Computed values

GGA-PBEsol run on Pd2PtGe2 in Cmc21, (100) surface, 7.6 Å film finished: specific surface energy = 1.38 J m-2